crystal & symmetry & system & method & hole mass (harmonic mean over directions) [m_e] & energy relative to the unstrained cell [meV/atom] & mean in-plane stress, positive in tension [GPa] \\
\hline
Li₂CdSTe & P3m1, #156 & +4.5% biaxial strain in the (0001) plane, other dimensions held & PBEsol & 0.359 & 21.50 & 3.231 \\